Computed values

* La2Zn3Ag5 intermetallic (space group C2): hybrid DFT (HSE06) calculated bandgap energy 0.0 eV
* SrRu2Ge2 (space group I4/mmm), (101) surface, 4.0 Å film: DFT (r2SCAN) average DOS within approximately ±0.2 eV of the Fermi level 0.853 states/eV per atom